First-principles data

Q: What does LDA (VWN) give for CuAu3Mn2 (space group P4/mmm, No. 123)?
A: The density of states within about 0.4 eV of the Fermi energy is 0.587 states/eV per atom and the maximum spin magnetic moment on a single atom is 3.615 μB.

Task: estimate the rev-vdW-DF2 result for Pt4S3Se5 (space group P3m1, No. 156) (ε_biax = +1% in the (0001) plane).
Answer: density of states within about 0.4 eV of the Fermi energy 0.239 states/eV per atom

Task: estimate the r²SCAN result for Ga2InPtLa (space group F222, No. 22).
Answer: density of states within about 0.4 eV of the Fermi energy 0.442 states/eV per atom and maximum zone-centre vibrational frequency of the computational cell 238.0 cm^-1

Task: estimate the r²SCAN result for Nb2ZrN3 (space group R32, No. 155).
Answer: density of states within about 0.4 eV of the Fermi energy 0.330 states/eV per atom

Task: estimate the WC result for WVZr2 (space group R-3m, No. 166).
Answer: density of states within about 0.4 eV of the Fermi energy 1.329 states/eV per atom and maximum spin magnetic moment on a single atom 2.119 μB

Q: What does HSE give for cubic NbBaO3?
A: The density of states within about 0.4 eV of the Fermi energy is 0.212 states/eV per atom.

Task: estimate the GFN1-xTB (tight binding) result for MoNb3S8 (space group R3m, No. 160) (ε_biax = -3% in the (0001) plane) (remark: doubtful: it relaxed to a cell whose proportions differ from the given one's by over 8%).
Answer: density of states within about 0.4 eV of the Fermi energy 0.815 states/eV per atom, ΔE vs. the undeformed cell 16.13 meV atom⁻¹ and avg. in-plane stress (+ = tension) -5.589 GPa

Task: estimate the PBEsol+SOC result for RuAsO4 (space group I41md, No. 109).
Answer: density of states within about 0.4 eV of the Fermi energy 0.391 states/eV per atom

Q: What does HSEsol give for WLuO4 (space group P2/c, No. 13) (pressurized to 15 GPa) (remark: doubtful: the run may have ended in a false, metastable or unconverged electronic or spin state)?
A: The density of states within about 0.4 eV of the Fermi energy is 0.218 states/eV per atom.

Task: estimate the PBEsol+SOC result for Ni2ScSi2 (space group I4/mmm, No. 139).
Answer: density of states within about 0.4 eV of the Fermi energy 0.656 states/eV per atom

Q: What does HSE give for MgFePt2 (space group P4/mmm) (remark: doubtful: the run may have ended in a false, metastable or unconverged electronic or spin state)?
A: The density of states within about 0.4 eV of the Fermi energy is 0.270 states/eV per atom, the near-E_F spin polarization is -36.12 % and the maximum spin magnetic moment on a single atom is 3.689 μB.

Task: estimate the AM05 result for AgCu2Pd3 (space group P-3m1, No. 164).
Answer: density of states within about 0.4 eV of the Fermi energy 1.107 states/eV per atom

Q: What does TM give for manganese monoxide (space group R3m, No. 160) (constrained to the CoO lattice)?
A: The density of states within about 0.4 eV of the Fermi energy is 0.201 states/eV per atom and the maximum spin magnetic moment on a single atom is 4.016 μB.
As measured, unstrained MnO (phase not stated) has an ordered moment of 4.58 μB (for Mn, type-II antiferromagnetic phase).

Q: What does r²SCAN give for Cd3Pd (space group Fmmm, No. 69)?
A: The density of states within about 0.4 eV of the Fermi energy is 0.281 states/eV per atom and the maximum zone-centre vibrational frequency of the computational cell is 170.9 cm^-1.

Task: estimate the AM05 result for Sc4Mo4Sn3Ge (space group I4mm).
Answer: density of states within about 0.4 eV of the Fermi energy 0.784 states/eV per atom

Q: What does r2SCAN+SOC give for Zn3VNb2Ti6 (space group Cmmm, No. 65) (ε_biax = -2.4% in the (001) plane)?
A: The density of states within about 0.4 eV of the Fermi energy is 1.219 states/eV per atom, the ΔE vs. the undeformed cell is 8.322 meV atom⁻¹ and the avg. in-plane stress (+ = tension) is -3.465 GPa.

Q: What does HSE12s give for MoV4 (space group P-1)?
A: The density of states within about 0.4 eV of the Fermi energy is 0.877 states/eV per atom.

Q: What does r²SCAN give for Cu3HfSe2S2 (space group Cmm2, No. 35)?
A: The density of states within about 0.4 eV of the Fermi energy is 0.695 states/eV per atom, the maximum zone-centre vibrational frequency of the computational cell is 376.6 cm^-1 and the ΔH_mix relative to HfCu3S4 (P-43m) and HfCu3Se4 (P-43m) is -4.455 meV atom⁻¹.

Q: What does r2SCAN+rVV10 give for ZrMo3Se8 (space group P-3m1, No. 164)?
A: The density of states within about 0.4 eV of the Fermi energy is 0.553 states/eV per atom.

Task: estimate the HSE result for Zn4Au4InMgBa2 (space group C2/m, No. 12).
Answer: density of states within about 0.4 eV of the Fermi energy 0.369 states/eV per atom

Task: estimate the HSE result for Ta4GaGe (space group I422).
Answer: density of states within about 0.4 eV of the Fermi energy 0.425 states/eV per atom and maximum zone-centre vibrational frequency of the computational cell 310.3 cm^-1

Task: estimate the GGA-PBEsol result for TaW2N3 (space group R32).
Answer: density of states within about 0.4 eV of the Fermi energy 0.444 states/eV per atom, Hill-averaged shear modulus G_H 205.9 GPa, Young's modulus (Voigt–Reuss–Hill average) 525.9 GPa, maximum zone-centre vibrational frequency of the computational cell 561.6 cm^-1, ΔH_mix relative to WN (P-6m2) and TaN (P-6m2) -5.605 meV atom⁻¹ and Poisson's ratio from the Hill-averaged bulk and shear moduli 0.277

Task: estimate the r²SCAN result for NiFe2B2 (space group P2/m, No. 10).
Answer: density of states within about 0.4 eV of the Fermi energy 0.680 states/eV per atom, near-E_F spin polarization -42.41 % and maximum spin magnetic moment on a single atom 2.385 μB

Q: What does r²SCAN give for Zn2Pt6Ca3Sr (space group R3m, No. 160)?
A: The density of states within about 0.4 eV of the Fermi energy is 0.341 states/eV per atom, the maximum zone-centre vibrational frequency of the computational cell is 239.1 cm^-1 and the ΔH_mix relative to Ca2Pt3Zn (R-3m) and Sr2Pt3Zn (R-3m) is 4.559 meV atom⁻¹.

Q: What does r2SCAN+rVV10 give for Sr2P (space group R-3m, No. 166)?
A: The density of states within about 0.4 eV of the Fermi energy is 0.465 states/eV per atom.

Task: estimate the WC result for CuCd2Ti6 (space group Fmmm, No. 69).
Answer: density of states within about 0.4 eV of the Fermi energy 0.868 states/eV per atom

Q: What does SOGGA give for Zn3Pd3Mg5Y (space group Imm2, No. 44)?
A: The density of states within about 0.4 eV of the Fermi energy is 0.390 states/eV per atom.

Task: estimate the r²SCAN result for Bi4Te3O4 (space group Amm2).
Answer: density of states within about 0.4 eV of the Fermi energy 0.145 states/eV per atom

Q: What does LDA give for GaIn2Y6P3 (space group C2/m, No. 12)?
A: The density of states within about 0.4 eV of the Fermi energy is 0.516 states/eV per atom.

Task: estimate the r2SCAN+rVV10 result for Co5IrNi2Si4 (space group I-42m).
Answer: density of states within about 0.4 eV of the Fermi energy 0.905 states/eV per atom and ΔH_mix relative to Ir3NiSi2 (P-4m2) and Co3NiSi2 (P-4m2) 6.820 meV atom⁻¹

Q: What does HSE give for Al3InN2PAs (space group Cm)?
A: The density of states within about 0.4 eV of the Fermi energy is 0.076 states/eV per atom and the ΔH_mix relative to In4N2PAs (Cm) and Al4N2PAs (Cm) is 92.52 meV atom⁻¹.

Q: What does GGA-PBEsol give for PdMo3Se8 (space group R-3, No. 148)?
A: The density of states within about 0.4 eV of the Fermi energy is 0.601 states/eV per atom, the near-E_F spin polarization is -13.05 %, the Hill-averaged shear modulus G_H is 55.81 GPa, the Young's modulus (Voigt–Reuss–Hill average) is 144.7 GPa, the maximum zone-centre vibrational frequency of the computational cell is 228.0 cm^-1 and the maximum spin magnetic moment on a single atom is 1.012 μB.